Simulation summary

According to PBEsol, NiAs-type PtSn in P63/mmc has a room-temperature resistivity of 8 micro-ohm cm.
According to PBEsol, NaTlO2 in No. 166 (P = 1.5 GPa) has a minimum optical phonon frequency ω_min at the Γ point (imaginary modes negative) of 140.1 1/cm, a lattice thermal conductivity (κxx + κyy + κzz)/3 at 300 K of 5.984 W/m-K, a basal-plane (⊥ c) lattice thermal conductivity at T = 300 K of 6.922 W/m-K, a κL,c(300 K) of 4.109 W/m-K and a directionally averaged lattice thermal conductivity at 300 K without isotope scattering of 5.992 W/m-K.
At the PBE level, GeSi3 in P-4m2 (+1.2% biaxial strain in the (110) plane) shows a theoretical energy band gap of 0.3 eV.
At the mBJ level, GaBP2 in P-4m2 (+3% biaxial strain in the (001) plane) shows a theoretical energy band gap of 1.4 eV.
Experiment gives K3Sb (P63/mmc) a band gap of 1.1 eV (hexagonal, Na3As type, n-type). At the GW (G₀W₀@PBE) level, hexagonal K3Sb shows a theoretical Eg (direct) of 0.776 eV.
According to PBE+D3, CaCdO2 in No. 123 (remark: doubtful: it includes the strain energy of another functional's geometry) has a ΔH_mix relative to CdO (Fm-3m) and CaO (Fm-3m) of -5.493 meV per atom.
Experiment gives Rb2Te (phase not stated) a band gap of 3.3 eV. According to HSE06@PBE, cubic Rb2Te has a theoretical energy band gap of 2.7 eV.
At the PBEsol level, CdZn2S2Te in No. 156 shows an incompressibility of 61 GPa.
According to PBEsol, InAlN2 in R3m (-1.5% biaxial strain in the (0001) plane) has an elastic constant C13 of 96.97 GPa, an elastic constant C33 of 372.4 GPa, an elastic constant C44 of 58.26 GPa, an energy difference ΔE with respect to the unstrained lattice of 6.308 meV per atom, a direction-averaged in-plane stress σip (positive for tension) of -5.269 GPa and a polycrystalline Poisson's ratio ν (Hill average) of 0.313.
At the PBE level, CdSe in Fm-3m shows a mean carrier speed at the Fermi energy of 4.120 10⁵ m/s and an energy relative to wurtzite of 150.3 meV per atom.
At the PBE level, AlCo2Ag in P4/mmm shows a theoretical energy band gap of 0.0 eV.
Experiment gives unstrained GaAs (zincblende, F-43m) a band gap of 1.43 eV. At the GW (G₀W₀@PBE) level, GaAs (+2.4% strain along [110], no Poisson relaxation) shows a theoretical energy band gap of 0.8 eV.